MACE-MPA-0 (machine-learned potential) run on orthorhombic TiRuPtCu (Pmmm) finished: bulk modulus B = 217 GPa
MACE-MPA-0 (machine-learned potential) run on Tl3ClBr2 (P-3m1) finished: bulk modulus B = 18 GPa
MACE-MPA-0 (machine-learned potential) run on V2RhC (P63/mmc) finished: bulk modulus B = 199 GPa
SevenNet-0 (machine-learned potential) run on tetragonal BaSr₂AlO (P4/mmm) finished: bulk modulus B = 37 GPa
HSE06 run on rhombohedral BeZn₄SSe₄ (R3m) finished: bulk modulus B = 67 GPa
HSE06 run on orthorhombic Mg₂GaSi (Amm2) finished: bulk modulus B = 61 GPa
PET-OMat-S (machine-learned potential) run on tetragonal In₅AlAs₆ (P4̄m2) finished: bulk modulus B = 51 GPa
PBEsol run on orthorhombic Mg₂SiTe₂Se₂ (Fmm2) finished: bulk modulus B = 26 GPa
PBEsol run on hexagonal BaSrAs₂ (P6̄m2) finished: bulk modulus B = 39 GPa
PBEsol run on orthorhombic Zr₃MoPd₂Si₃ (Amm2) finished: bulk modulus B = 180 GPa
MACE-MPA-0 (machine-learned potential) run on tetragonal YScCu (P4/nmm) finished: bulk modulus B = 70 GPa
PBEsol run on rhombohedral Sn₃Si₄ (R3̄m) finished: bulk modulus B = 64 GPa
SevenNet-0 (machine-learned potential) run on rhombohedral PbCd₅Te₆ (R3) finished: bulk modulus B = 33 GPa
MACE-MPA-0 (machine-learned potential) run on orthorhombic Rb₂AgBr₃Cl (Amm2) finished: bulk modulus B = 8 GPa
MACE-MPA-0 (machine-learned potential) run on tetragonal InSbS₂ (P4/mmm) finished: bulk modulus B = 57 GPa
MACE-MPA-0 (machine-learned potential) run on cubic HfCu₄Ga (F4̄3m) finished: bulk modulus B = 126 GPa
PET-OMAD-S (machine-learned potential) run on rhombohedral GaAl₃As₃Sb (R3m) finished: bulk modulus B = 61 GPa
MACE-MPA-0 (machine-learned potential) run on tetragonal Ag₄CuAu₃Bi₄ (I4̄2m) finished: bulk modulus B = 59 GPa
PET-OMAD-S (machine-learned potential) run on tetragonal Ba₃CaMg₂ (P4/mmm) finished: bulk modulus B = 14 GPa
PBEsol run on tetragonal MgAg₂SiSe₄ (I4̄2m) finished: bulk modulus B = 57 GPa
PBEsol run on trigonal Sc₂PdGa₃ (P3m1) finished: bulk modulus B = 89 GPa
LDA run on monoclinic Ge₂S₃ (C2/m) finished: bulk modulus B = 49 GPa
MACE-MPA-0 (machine-learned potential) run on Ca2ScTaO6 (P4/mmm) finished: bulk modulus B = 157 GPa
PET-OMat-S (machine-learned potential) run on rhombohedral B₇P₃As₂Sb₂ (R3m) finished: bulk modulus B = 127 GPa